Computed values

BiLaSrBaO₆ in P1̄, no. 2, holes; r2SCAN+SOC; thermopower at 300 K for a doping level of 1e+18 cm⁻³ 679 μV K⁻¹; thermopower at 300 K for a doping level of 1e+19 cm⁻³ 482 μV K⁻¹; thermopower at 300 K for a doping level of 1e+20 cm⁻³ 293 μV K⁻¹; thermopower at 300 K for a doping level of 1e+21 cm⁻³ 137 μV K⁻¹
Ba3CaSn2O6 in P-3m1, holes; r2SCAN+SOC; thermopower at 300 K for a doping level of 1e+18 cm⁻³ 481 μV K⁻¹; thermopower at 300 K for a doping level of 1e+19 cm⁻³ 286 μV K⁻¹; thermopower at 300 K for a doping level of 1e+20 cm⁻³ 116 μV K⁻¹; thermopower at 300 K for a doping level of 1e+21 cm⁻³ 30 μV K⁻¹
Ca2(CO3)F2 in Pbcn, holes; r2SCAN+SOC (remark: The holes are so heavy that they may hop rather than move in bands, which the calculation assumes); thermopower at 300 K for a doping level of 1e+18 cm⁻³ 847 μV K⁻¹; thermopower at 300 K for a doping level of 1e+19 cm⁻³ 649 μV K⁻¹; thermopower at 300 K for a doping level of 1e+20 cm⁻³ 450 μV K⁻¹; thermopower at 300 K for a doping level of 1e+21 cm⁻³ 251 μV K⁻¹
Ti₇HfBa₈O₂₄ in I4mm, no. 107, electrons; r2SCAN+SOC; thermopower at 300 K for a doping level of 1e+18 cm⁻³ -528 μV K⁻¹; thermopower at 300 K for a doping level of 1e+19 cm⁻³ -330 μV K⁻¹; thermopower at 300 K for a doping level of 1e+20 cm⁻³ -135 μV K⁻¹; thermopower at 300 K for a doping level of 1e+21 cm⁻³ -20 μV K⁻¹
lutetium niobate in C2/m, no. 12, holes; r2SCAN+SOC (remark: The holes are so heavy that they may hop rather than move in bands, which the calculation assumes); thermopower at 300 K for a doping level of 1e+18 cm⁻³ 789 μV K⁻¹; thermopower at 300 K for a doping level of 1e+19 cm⁻³ 591 μV K⁻¹; thermopower at 300 K for a doping level of 1e+20 cm⁻³ 392 μV K⁻¹; thermopower at 300 K for a doping level of 1e+21 cm⁻³ 190 μV K⁻¹
rocksalt scandium nitride in Fm3̄m, no. 225, electrons; r2SCAN+SOC (remark: The undoped crystal's own electrons and holes change the coefficient by 10 μV/K or more up to 10¹⁹ per cm³ at 600 K and up to 10¹⁹ at 900 K, and the second set's often at heavier doping and lower temperature too. Those values hang on the gap, and on giving electrons and holes the same relaxation time. r2SCAN usually makes a gap too narrow. HSE06 gives these bands a gap of 0.91 eV); thermopower at 300 K for a doping level of 1e+18 cm⁻³ -451 μV K⁻¹; thermopower at 300 K for a doping level of 1e+19 cm⁻³ -259 μV K⁻¹; thermopower at 300 K for a doping level of 1e+20 cm⁻³ -96 μV K⁻¹; thermopower at 300 K for a doping level of 1e+21 cm⁻³ -24 μV K⁻¹
In₂Ag₂GeSe₆ in Cc, no. 9, electrons; r2SCAN+SOC (remark: The undoped crystal's own electrons and holes change the coefficient by 10 μV/K or more up to 10¹⁸ per cm³ at 900 K, and the second set's often at heavier doping and lower temperature too. Those values hang on the gap, and on giving electrons and holes the same relaxation time. r2SCAN usually makes a gap too narrow. HSE06 gives these bands a gap of 1.34 eV); thermopower at 300 K for a doping level of 1e+18 cm⁻³ -278 μV K⁻¹; thermopower at 300 K for a doping level of 1e+19 cm⁻³ -112 μV K⁻¹; thermopower at 300 K for a doping level of 1e+20 cm⁻³ -36 μV K⁻¹
In₂Zn₃F₈ in C2/m, no. 12, electrons; r2SCAN+SOC; thermopower at 300 K for a doping level of 1e+18 cm⁻³ -558 μV K⁻¹; thermopower at 300 K for a doping level of 1e+19 cm⁻³ -363 μV K⁻¹; thermopower at 300 K for a doping level of 1e+20 cm⁻³ -189 μV K⁻¹; thermopower at 300 K for a doping level of 1e+21 cm⁻³ -62 μV K⁻¹
BiBa₄SbO in I4mm, no. 107, holes; HSE06+SOC; thermopower at 300 K for a doping level of 1e+18 cm⁻³ 353 μV K⁻¹; thermopower at 300 K for a doping level of 1e+19 cm⁻³ 172 μV K⁻¹; thermopower at 300 K for a doping level of 1e+20 cm⁻³ 52 μV K⁻¹; thermopower at 300 K for a doping level of 1e+21 cm⁻³ 21 μV K⁻¹
PdYAs in Pnma, no. 62, electrons; HSE06+SOC; thermopower at 300 K for a doping level of 1e+18 cm⁻³ -16 μV K⁻¹; thermopower at 300 K for a doping level of 1e+19 cm⁻³ -108 μV K⁻¹; thermopower at 300 K for a doping level of 1e+20 cm⁻³ -82 μV K⁻¹; thermopower at 300 K for a doping level of 1e+21 cm⁻³ -39 μV K⁻¹
HfLa₂N₂Se₂ in I4/mmm, no. 139, electrons; r2SCAN+SOC (remark: The undoped crystal's own electrons and holes change the coefficient by 10 μV/K or more up to 10¹⁸ per cm³ at 900 K, and the second set's often at heavier doping and lower temperature too. Those values hang on the gap, and on giving electrons and holes the same relaxation time. r2SCAN usually makes a gap too narrow. HSE06 gives these bands a gap of 1.59 eV); thermopower at 300 K for a doping level of 1e+18 cm⁻³ -472 μV K⁻¹; thermopower at 300 K for a doping level of 1e+19 cm⁻³ -274 μV K⁻¹; thermopower at 300 K for a doping level of 1e+20 cm⁻³ -93 μV K⁻¹; thermopower at 300 K for a doping level of 1e+21 cm⁻³ -42 μV K⁻¹
potassium dodecahydro-closo-dodecaborate in Fm3̄, no. 202, holes; HSE06+SOC (remark: The holes are so heavy that they may hop rather than move in bands, which the calculation assumes); thermopower at 300 K for a doping level of 1e+18 cm⁻³ 862 μV K⁻¹; thermopower at 300 K for a doping level of 1e+19 cm⁻³ 664 μV K⁻¹; thermopower at 300 K for a doping level of 1e+20 cm⁻³ 465 μV K⁻¹; thermopower at 300 K for a doping level of 1e+21 cm⁻³ 266 μV K⁻¹